[AM05] Ba2SrNSb [P4/mmm]: bulk modulus = 42 GPa
[HSEsol] In₄Ga₂Sb₃As₃ [P3m1]: calculated band gap = 0.00 eV
[GGA-PBEsol] CuPd2 [I4/mmm]: volume = 13.5 Å³ per atom
[r²SCAN] Sc₅InAlN₇ [R3m] (remark: without LO-TO splitting): top optical phonon = 701 cm⁻¹
[LDA] NbPdGe [P6₃mc], on the lattice of HfPdGe: density of states within about 0.2 eV of the Fermi level = 1.047 states/eV per atom
[r2SCAN+D3(BJ)] Ta2NbAsB2 [Amm2]: density of states within about 0.2 eV of the Fermi level = 0.675 states/eV per atom
[optB88-vdW] SrZnAsI [R3̄m] (remark: without LO-TO splitting): top optical phonon = 199 cm⁻¹
[GGA-PBEsol] HfNbTi₂C₄ [Pmm2]: calculated band gap = 0.00 eV